According to r2SCAN+rVV10//rev-vdW-DF2, AlHF(a) → AlF(a) + H(a) on the Al-terminated (100) face of NiAl (remark: the same calculation in rev-vdW-DF2 missed its lab check) has a reaction barrier measured from the adsorbed reactant of 0.47 eV.
At the optB88-vdW//rev-vdW-DF2 level, the reaction C2H2* → CHC* + H* on Si-terminated HfSi(210) (axes b < c < a) (remark: the same calculation in rev-vdW-DF2 missed its lab check; the barrier may be too low, as DFT didn't follow the whole path) shows a reaction barrier measured from the adsorbed reactant of 1.22 eV and a transition-state level on the energy profile, with the gas-phase reactant as zero of -1.07 eV.
According to r2SCAN+rVV10//rev-vdW-DF2, the reaction RhCp(CO)2* → Rh(CO)2* + (Cp)* on Rh(211) precovered with 7.3 CO per nm² (1.78 nm² cell) (remark: the same calculation in rev-vdW-DF2 missed its lab check on clean surfaces' barriers; the barrier may be too high, as the path starts above the reactants' lowest state; the slab's lower magnetic state isn't used) has a reaction barrier measured from the adsorbed reactant of 0.76 eV and a transition-state level on the energy profile, with the gas-phase reactant as zero of -3.35 eV.
At the RPBE//rev-vdW-DF2 level, CH3C(O)2CHC(CH3)O* → acac* + O* on the Pt(111) surface (acac: acetylacetonate) shows a reaction barrier measured from the adsorbed reactant of 0.76 eV.
According to r2SCAN+rVV10//rev-vdW-DF2, the reaction AlH(N(CH3)3)* → AlH* + N(CH3)3* on Al/Ru-terminated RuAl(110) (remark: the same calculation in rev-vdW-DF2 missed its lab check; the slab's lower magnetic state isn't used) has a reaction barrier measured from the adsorbed reactant of 1.25 eV.
According to rev-vdW-DF2, the reaction AlH3(N(CH3)3)* → AlH3* + N(CH3)3* on Al-terminated θ-CuAl2(001) precovered with 1.1 hfac per nm² (1.83 nm² cell, hfac: hexafluoroacetylacetonate) (remark: this method missed its lab check on clean surfaces' barriers; the saddle has no imaginary mode on a rigid slab) has a reaction barrier measured from the adsorbed reactant of 1.06 eV and a transition-state level on the energy profile, with the gas-phase reactant as zero of -0.88 eV.
According to rev-vdW-DF2, the reaction AlH2(Cp)* → AlH2* + (Cp)* on Al/Cu-terminated η2-CuAl(001) (axes b < c < a) (remark: this method missed its lab check; the saddle has no imaginary mode on a rigid slab) has a reaction barrier measured from the adsorbed reactant of 0.50 eV and a transition-state level on the energy profile, with the gas-phase reactant as zero of -1.65 eV.
At the rev-vdW-DF2 level, the loss of one H atom from adsorbed Ir(CH2CHCH2)3 to the Ir(211) surface, leaving Ir(CH2CHCH2)2(CH2CHCH)* and H*, at a NH precoverage of 7.7 per nm² (1.82 nm² cell) (remark: this method missed its lab check on clean surfaces' barriers; the layer rearranges into a higher form than its reference, and a lower one may exist) shows a reaction barrier measured from the adsorbed reactant of 0.24 eV, a transition-state level on the energy profile, with the gas-phase reactant as zero of -1.62 eV and a ΔE_TS relative to the clean surface (gas-phase reference for both) of 3.73 eV.
According to optB88-vdW//rev-vdW-DF2, the reaction Ru(acac)2(CO)2* → Ru(acac)(CO)2* + acac* on Ru(0001) precovered with 5.0 CH3 per nm² (1.59 nm² cell, acac: acetylacetonate) (remark: the same calculation in rev-vdW-DF2 missed its lab check on clean surfaces' barriers) has a reaction barrier measured from the adsorbed reactant of 1.48 eV.
At the r2SCAN+rVV10//rev-vdW-DF2 level, the loss of one H atom from adsorbed Mo(CH2CHCH2)4 to the Mo(110) surface, leaving Mo(CH2CHCH2)3(CH2CHCH)* and H*, at a NH precoverage of 9.1 per nm² (1.75 nm² cell) (remark: the same calculation in rev-vdW-DF2 missed its lab check on clean surfaces' barriers; the layer rearranges into a higher form than its reference, and a lower one may exist; the layer has a lower arrangement that the search missed; a lower path may have been missed) shows a reaction barrier measured from the adsorbed reactant of 0.99 eV.
At the r2SCAN+rVV10//rev-vdW-DF2 level, the reaction HfH(cyclo[CCHCHCHCH])CpCl* → Hf(cyclo[CCHCHCHCH])CpCl* + H* on Hf/N-terminated HfN(100) (remark: the same calculation in rev-vdW-DF2 missed its lab check) shows a reaction barrier measured from the adsorbed reactant of 0.81 eV.
At the RPBE//rev-vdW-DF2 level, the reaction Si3H8* → SiH3SiH2* + SiH3* on Si-terminated CoSi2(111) precovered with 1.3 iPr-amd per nm² (1.49 nm² cell, iPr-amd: N,N'-diisopropylacetamidinate) (remark: a lower path, on which other bonds change too, may exist; only an estimate, as no saddle converged; the reactant is unbound in this method, so this means little) shows a reaction barrier measured from the adsorbed reactant of 1.65 eV.
According to RPBE//rev-vdW-DF2, the reaction cyclo[CH(SiH2)CHCHCHCH]* → cyclo[CH(SiH)CHCHCHCH]* + H* on Si-terminated Mo5Si3(110) has a reaction barrier measured from the adsorbed reactant of 0.49 eV.
According to r2SCAN+rVV10//rev-vdW-DF2, the surface reaction MoBr4* → MoBr3* + Br* on silicon-terminated Mo3Si(110) precovered with 3.7 N(CH3)2/nm² (1.35 nm² cell) (remark: the same calculation in rev-vdW-DF2 missed its lab check on clean surfaces' barriers; the layer rearranges into a higher form than its reference, and a lower one may exist; the search may have missed a lower arrangement of the layer) has a reaction barrier measured from the adsorbed reactant of 0.19 eV and a ΔE_TS relative to the clean surface (gas-phase reference for both) of 1.15 eV.
According to rev-vdW-DF2, the reaction AlCl3* → AlCl2* + Cl* on Al-terminated D023-ZrAl3(110) (remark: this method missed its lab check) has a reaction barrier measured from the adsorbed reactant of 0.14 eV and a transition-state level on the energy profile, with the gas-phase reactant as zero of -2.07 eV.
At the rev-vdW-DF2 level, the reaction cyclo[CH2CH2CHCHCH]* → CpH* + H* on Si-terminated ZrSi2(021) (axes c < a < b) (remark: this method missed its lab check) shows a reaction barrier measured from the adsorbed reactant of 1.10 eV.
At the r2SCAN+rVV10//rev-vdW-DF2 level, the reaction Ni(iPr-dad)2* → Ni(CH3CH(CH3)NCHCHNC(CH3)CH3)(iPr-dad)* + H* on Ni/Si-terminated NiSi(111) precovered with 0.6 iPr-dad per nm² (1.54 nm² cell, iPr-dad: 1,4-diisopropyl-1,4-diazabutadiene) (remark: the same calculation in rev-vdW-DF2 missed its lab check on clean surfaces' barriers; the layer rearranges into a higher form than its reference, and a lower one may exist) shows a reaction barrier measured from the adsorbed reactant of 1.08 eV.
At the rev-vdW-DF2 level, the reaction Co(cyclo[C(CHCH3)CHCHCHCH])(EtCp)* → Co(EtCp)* + cyclo[C(CHCH3)CHCHCHCH]* on Co(0001) (remark: this method missed its lab check; an adsorbate's ring lies on the surface, and has nearly left its metal) shows a reaction barrier measured from the adsorbed reactant of 1.04 eV.
At the RPBE//rev-vdW-DF2 level, the reaction Co(acac)3* → Co(CH3C(O)CHC(CH2)O)(acac)2* + H* on Co/Si-terminated CoSi(100) precovered with 3.8 I per nm² (1.56 nm² cell, acac: acetylacetonate) (remark: the search may have missed a lower arrangement of the layer; the reactant is unbound in this method, so this means little) shows a reaction barrier measured from the adsorbed reactant of 1.24 eV.
At the r2SCAN+rVV10//rev-vdW-DF2 level, the splitting of surface-bound HCO into surface-bound CH and O on the Al/Co-terminated (110) face of CoAl already carrying 3.3 Al(CH3) adsorbates per square nanometer (0.91 nm² cell) (remark: the same calculation in rev-vdW-DF2 missed its lab check on clean surfaces' barriers; the energy of spin polarization is rev-vdW-DF2's; the program warned about an electronic state; the slab's lower magnetic state isn't used) shows a reaction barrier measured from the adsorbed reactant of 0.55 eV, a transition-state energy relative to the separately adsorbed products of 1.41 eV and a ΔE_TS relative to the clean surface (gas-phase reference for both) of -0.01 eV.